1. TaMoSSe3 (No. 156), +2% (0001) biaxial strain: r2SCAN+rVV10 electronic DOS in a window of about ±0.2 eV centered on the Fermi energy 0.426 states/eV per atom